DFT results

rMS-RPBEl predicts that Ti6CoBi in Pm-3, cubic (pressure: 6 GPa) (remark: doubtful: the average over energy may be far from the value at the Fermi level itself, and can even change the other way) has a near-Fermi-level density of states (DOS, window half-width ≈ 0.2 eV) of 1.076 states/eV per atom.